La2RhSi3 [P6/mmm, No. 191] / DFT-r2SCAN / states at the Fermi level per eV per atom of its element (La 5d) 0.46 / states at the Fermi level per eV per atom of its element (La 4f) 0.054 / states at the Fermi level per eV per atom of its element (Rh 4d) 0.31 / states at the Fermi level per eV per atom of its element (Si 3p) 0.18
AcCuGa6 [P4/mmm] / DFT-r2SCAN / states at the Fermi level per eV per atom of its element (Ac 6d) 0.21 / states at the Fermi level per eV per atom of its element (Ac 5f) 0.11 / states at the Fermi level per eV per atom of its element (Cu 3d) 0.039 / states at the Fermi level per eV per atom of its element (Ga 4s) 0.044 / states at the Fermi level per eV per atom of its element (Ga 4p) 0.15
Sr2NiAs2 [C2/m, No. 12] / DFT-r2SCAN / states at the Fermi level per eV per atom of its element (Sr 4d) 0.21 / states at the Fermi level per eV per atom of its element (Ni 3d) 1.10 / states at the Fermi level per eV per atom of its element (As 4s) 0.011 / states at the Fermi level per eV per atom of its element (As 4p) 0.43
Hf4V2C3S3 [C2/c, No. 15] / DFT-r2SCAN / states at the Fermi level per eV per atom of its element (Hf 5d) 0.37 / states at the Fermi level per eV per atom of its element (V 3d) 0.69 / states at the Fermi level per eV per atom of its element (C 2p) 0.045 / states at the Fermi level per eV per atom of its element (S 3p) 0.049
Ir2MoGa [P4/mmm, No. 123] / DFT-r2SCAN / states at the Fermi level per eV per atom of its element (Ir 5d) 0.27 / states at the Fermi level per eV per atom of its element (Mo 4d) 0.64 / states at the Fermi level per eV per atom of its element (Ga 4s) 0.019 / states at the Fermi level per eV per atom of its element (Ga 4p) 0.092
La3Pd2PtIn3 [P-62m, No. 189] / DFT-r2SCAN / states at the Fermi level per eV per atom of its element (La 5d) 1.08 / states at the Fermi level per eV per atom of its element (La 4f) 0.16 / states at the Fermi level per eV per atom of its element (Pd 4d) 0.17 / states at the Fermi level per eV per atom of its element (Pt 5d) 0.37 / states at the Fermi level per eV per atom of its element (In 5s) 0.037 / states at the Fermi level per eV per atom of its element (In 5p) 0.98
Y2IrSi [P21/m, No. 11] / DFT-r2SCAN / states at the Fermi level per eV per atom of its element (Y 4d) 0.60 / states at the Fermi level per eV per atom of its element (Ir 5d) 0.38 / states at the Fermi level per eV per atom of its element (Si 3p) 0.50
Ce4Ni6Al23 [C2/m, No. 12] / DFT-r2SCAN / states at the Fermi level per eV per atom of its element (Ce 5d) 0.36 / states at the Fermi level per eV per atom of its element (Ce 4f) 1.65 / states at the Fermi level per eV per atom of its element (Ni 3d) 0.19 / states at the Fermi level per eV per atom of its element (Al 3p) 0.16
Ag9Ga2Sn [P4/mmm, No. 123] / DFT-r2SCAN / states at the Fermi level per eV per atom of its element (Ag 4d) 0.057 / states at the Fermi level per eV per atom of its element (Ga 4s) 0.12 / states at the Fermi level per eV per atom of its element (Ga 4p) 0.59 / states at the Fermi level per eV per atom of its element (Sn 5s) 0.11 / states at the Fermi level per eV per atom of its element (Sn 5p) 0.63
Sc3Cu4Si4 [Immm, No. 71] / DFT-r2SCAN / states at the Fermi level per eV per atom of its element (Sc 3d) 0.76 / states at the Fermi level per eV per atom of its element (Cu 3d) 0.10 / states at the Fermi level per eV per atom of its element (Si 3p) 0.26
Yb2IrIn8 [P4/mmm, No. 123] / DFT-r2SCAN / states at the Fermi level per eV per atom of its element (Yb 5d) 0.40 / states at the Fermi level per eV per atom of its element (Yb 4f) 0.47 / states at the Fermi level per eV per atom of its element (Ir 5d) 0.29 / states at the Fermi level per eV per atom of its element (In 5s) 0.040 / states at the Fermi level per eV per atom of its element (In 5p) 0.21
Bi3AsSe2 [C2/c, No. 15] / r2SCAN+rVV10 / states at the Fermi level per eV per atom of its element (Bi 6s) 0.011 / states at the Fermi level per eV per atom of its element (Bi 6p) 0.75 / states at the Fermi level per eV per atom of its element (As 4s) 0.096 / states at the Fermi level per eV per atom of its element (As 4p) 0.13 / states at the Fermi level per eV per atom of its element (Se 4p) 0.14
BiGaTi2S6 [P21/m, No. 11] / DFT-r2SCAN / states at the Fermi level per eV per atom of its element (Bi 6s) 0.005 / states at the Fermi level per eV per atom of its element (Bi 6p) 0.041 / states at the Fermi level per eV per atom of its element (Ga 4s) 0.006 / states at the Fermi level per eV per atom of its element (Ga 4p) 0.008 / states at the Fermi level per eV per atom of its element (Ti 3d) 0.57 / states at the Fermi level per eV per atom of its element (S 3p) 0.030
Sr2In3Ga5 [P-4m2, No. 115] / DFT-r2SCAN / states at the Fermi level per eV per atom of its element (Sr 4d) 0.14 / states at the Fermi level per eV per atom of its element (In 5s) 0.034 / states at the Fermi level per eV per atom of its element (In 5p) 0.20 / states at the Fermi level per eV per atom of its element (Ga 4s) 0.051 / states at the Fermi level per eV per atom of its element (Ga 4p) 0.17
Sr2Mg17 [R-3m, No. 166] / DFT-r2SCAN / states at the Fermi level per eV per atom of its element (Sr 4d) 1.13
YNiP [P-6m2, No. 187] / DFT-r2SCAN / states at the Fermi level per eV per atom of its element (Y 4d) 0.59 / states at the Fermi level per eV per atom of its element (Ni 3d) 0.40 / states at the Fermi level per eV per atom of its element (P 3p) 0.19
Ti2AuN [Cmcm] / DFT-r2SCAN / states at the Fermi level per eV per atom of its element (Ti 3d) 0.54 / states at the Fermi level per eV per atom of its element (Au 5d) 0.086 / states at the Fermi level per eV per atom of its element (N 2p) 0.034
HfAgB [P-3m1] / DFT-r2SCAN / states at the Fermi level per eV per atom of its element (Hf 5d) 0.63 / states at the Fermi level per eV per atom of its element (Ag 4d) 0.039 / states at the Fermi level per eV per atom of its element (B 2p) 0.069
Y7Ni16 [I-42m, No. 121] / DFT-r2SCAN / states at the Fermi level per eV per atom of its element (Y 4d) 0.42 / states at the Fermi level per eV per atom of its element (Ni 3d) 0.79
Pt11Ga5 [P2/m, No. 10] / DFT-r2SCAN / states at the Fermi level per eV per atom of its element (Pt 5d) 0.49 / states at the Fermi level per eV per atom of its element (Ga 4s) 0.041 / states at the Fermi level per eV per atom of its element (Ga 4p) 0.067
TiMoNi6 [Pmm2, No. 25] / DFT-r2SCAN / states at the Fermi level per eV per atom of its element (Ti 3d) 0.52 / states at the Fermi level per eV per atom of its element (Mo 4d) 1.15 / states at the Fermi level per eV per atom of its element (Ni 3d) 0.61
alpha-Ga / DFT-r2SCAN / states at the Fermi level per eV per atom of its element (Ga 4s) 0.027 / states at the Fermi level per eV per atom of its element (Ga 4p) 0.13
Sr3Rh2Ga2 [Pbcm] / DFT-r2SCAN / states at the Fermi level per eV per atom of its element (Sr 4d) 0.28 / states at the Fermi level per eV per atom of its element (Rh 4d) 0.32 / states at the Fermi level per eV per atom of its element (Ga 4s) 0.026 / states at the Fermi level per eV per atom of its element (Ga 4p) 0.60
hexagonal FeGe / DFT-r2SCAN / states at the Fermi level per eV per atom of its element (Fe 3d) 0.86 / states at the Fermi level per eV per atom of its element (Ge 4s) 0.061 / states at the Fermi level per eV per atom of its element (Ge 4p) 0.31
Cs3ScU2Se6 [C2/m] / r2SCAN+rVV10 / states at the Fermi level per eV per atom of its element (Sc 3d) 0.024 / states at the Fermi level per eV per atom of its element (U 6d) 0.019 / states at the Fermi level per eV per atom of its element (U 5f) 0.36 / states at the Fermi level per eV per atom of its element (Se 4p) 0.010
YMnAl5 [P4/mmm] / DFT-r2SCAN / states at the Fermi level per eV per atom of its element (Y 4d) 0.46 / states at the Fermi level per eV per atom of its element (Mn 3d) 0.99 / states at the Fermi level per eV per atom of its element (Al 3p) 0.26
Ti6Fe5Ga [Immm, No. 71] / DFT-r2SCAN / states at the Fermi level per eV per atom of its element (Ti 3d) 0.46 / states at the Fermi level per eV per atom of its element (Fe 3d) 0.55 / states at the Fermi level per eV per atom of its element (Ga 4s) 0.026 / states at the Fermi level per eV per atom of its element (Ga 4p) 0.28
Sc6Ni16Ga7 [Fm-3m, No. 225] / DFT-r2SCAN / states at the Fermi level per eV per atom of its element (Sc 3d) 0.77 / states at the Fermi level per eV per atom of its element (Ni 3d) 0.73 / states at the Fermi level per eV per atom of its element (Ga 4s) 0.040 / states at the Fermi level per eV per atom of its element (Ga 4p) 0.49
V3Ir2Pt3 [Immm, No. 71] / DFT-r2SCAN / states at the Fermi level per eV per atom of its element (V 3d) 1.04 / states at the Fermi level per eV per atom of its element (Ir 5d) 0.33 / states at the Fermi level per eV per atom of its element (Pt 5d) 0.26
Fe5Ge2 [C2/m] / DFT-r2SCAN / states at the Fermi level per eV per atom of its element (Fe 3d) 0.55 / states at the Fermi level per eV per atom of its element (Ge 4s) 0.059 / states at the Fermi level per eV per atom of its element (Ge 4p) 0.23
Pt2Ag3Zn4 [C2/m, No. 12] / DFT-r2SCAN / states at the Fermi level per eV per atom of its element (Pt 5d) 0.17 / states at the Fermi level per eV per atom of its element (Ag 4d) 0.041 / states at the Fermi level per eV per atom of its element (Zn 3d) 0.006
Zr2CoRu5B2 [P4/mbm, No. 127] / DFT-r2SCAN / states at the Fermi level per eV per atom of its element (Zr 4d) 0.27 / states at the Fermi level per eV per atom of its element (Co 3d) 0.39 / states at the Fermi level per eV per atom of its element (Ru 4d) 0.50 / states at the Fermi level per eV per atom of its element (B 2p) 0.086